With r2SCAN, we obtain for RhNi5In3Sn3 in Pmm2 a mean density of states in a window of roughly ±0.4 eV centred on E_F of 0.468 states/eV per atom.
Calculations on ordered Hg₀.₂Zn₀.₁Cd₀.₇S₀.₄Se₀.₆ in Cm, No. 8 with PET-OMAD-S (machine-learned potential) yield a volume of 26.2 Å³ per atom.